DFT results

r2SCAN+U gives LiCoPdF6 in R3 a largest site-resolved magnetic moment of 3.06 Bohr magnetons and a μ_0M_s of 0.21 T.
DD-r2SCANH with spin-orbit coupling gives Lu2YN2I3 in C2/m a difference between the lowest direct and fundamental band gaps (E_dir − Eg) in DD-r2SCANH of 0.07 eV.
DFT (r2SCAN) predicts that rhombohedral NaN3 has a cell volume per atom of 14.3 Å3/atom.
DFT (PBE) gives tetragonal PtRhBa in P4122, tetragonal a cell volume per atom of 21.0 Å3/atom.